HSE06 gives a $\mathrm{Si_{Ge}}$ center in Sr$_2$Zn$_2$GeSn (P$\bar{6}$m2, hexagonal) (1 in 4) (remark: doubtful: it includes the strain energy of another functional's geometry) a substitutional energy of 0.4 eV.